PbHg2Br3Cl3 (R3) by r2SCAN+rVV10, at 0 K, by one route -> spontaneous electric polarisation (Ps) 24.7 μC/cm2
trigonal Br3 Cl1 Cu1 Li3 (P3m1, no. 156) by r2SCAN+rVV10, at 0 K, by one route -> spontaneous electric polarisation (Ps) 27.7 μC/cm2
orthorhombic MoO3·H2O (Cmc2_1, no. 36) by r2SCAN+D4, at 0 K, by one route -> spontaneous electric polarisation (Ps) 43.5 μC/cm2
wurtzite-stannite Cu2CdGeS4 (Pmn2_1, no. 31) by r2SCAN+rVV10, at 0 K, by one route -> spontaneous electric polarisation (Ps) 64.7 μC/cm2
rhombohedral Nb1 O6 Sc1 Zn2 (R3, no. 146) by r2SCAN, at 0 K, by one route -> spontaneous electric polarisation (Ps) 69.7 μC/cm2
H2O (I41md) by r2SCAN+rVV10, at 0 K, by one route -> spontaneous electric polarisation (Ps) 45.9 μC/cm2
rhombohedral CsPbF3 by r2SCAN, at 0 K, by one route -> spontaneous electric polarisation (Ps) 2.1 μC/cm2
beta-GaO(OH) by r2SCAN+D4, at 0 K, by one route -> spontaneous electric polarisation (Ps) 33.5 μC/cm2
LiSbO3 (R3c) by r2SCAN+rVV10, at 0 K, by one route -> spontaneous electric polarisation (Ps) 34.6 μC/cm2
Li3GaSiO5 (Pna21) by r2SCAN, at 0 K, by one route -> spontaneous electric polarisation (Ps) 86.9 μC/cm2
orthorhombic I4 Nb10 O23 (Cmm2, no. 35) by r2SCAN+rVV10, at 0 K, by one route -> spontaneous electric polarisation (Ps) 44.6 μC/cm2
KH3TeO4 (P21) by r2SCAN+rVV10, at 0 K, by one route -> spontaneous electric polarisation (Ps) 51.6 μC/cm2